DFT results

dried non-crystalline SiO2 with strained, surface-exposed Si and free OH at an areal density of 1.4 nm⁻², C atom (in C6H16NSi; bonded to H, N and 2 C; one of 2 alike) of reacted SiH3(NiPr2) (split into C6H16NSi (on O) and H (on Si)), areal coverage of 0.69 per square nanometer / PBEsol ΔSCF on r2SCAN+rVV10 geometries (remark: its lab check passed, but had no case like this; one small patch, and a learned potential made the glass; the surface is metastable, as it has a lower form; other products may be lower) / C 1s core ionization energy (relative to the vacuum level of the surface with no adsorbate, calibrated using one experimental peak): 291.24 eV